HSE06 hybrid DFT gives ordered MgTe0.2Se0.8 (No. 71) (-1% (100) biaxial strain) a computed band gap of 1.72 eV.
r2SCAN meta-GGA gives MgCd6S7 (No. 160) a computed band gap of 1.75 eV.
HSE06+D3(BJ) predicts that Sb3Ga3N5As (No. 156) (external pressure of 3 GPa) has a computed band gap of 0.00 eV.
HSE12s gives CuCoSnS4 (No. 74) a computed band gap of 1.42 eV.
DFT-LDA gives PtCo2Ni2Si10 (No. 160) a computed band gap of 0.00 eV.
HSE06 hybrid DFT gives Sr3Fe2O4I2 (No. 139) (remark: doubtful: the run may have ended in a false, metastable or unconverged electronic or spin state) a computed band gap of 0.00 eV.
revTPSS gives MgPb3S2SeTe (I4mm) a computed band gap of 0.76 eV.
PBEsol+D3 gives ordered In0.4Ga0.6P0.8Sb0.2 (No. 160) (uniaxial strain ε = -3% along [11-20]) a computed band gap of 0.00 eV.
DFT-LDA predicts that C28H32ZnO9 (C2) (on the lattice of C28H32CdO9) has a computed band gap of 2.79 eV.
MS2 gives AgAuGa8 (C222) a computed band gap of 0.00 eV.
HSE06 hybrid DFT gives In2B4P3Sb3 (No. 156) a computed band gap of 0.00 eV.
HSE06 hybrid DFT gives La5CoSn (P4/mmm) (-3.6% biaxial strain in the (001) plane) a computed band gap of 0.00 eV.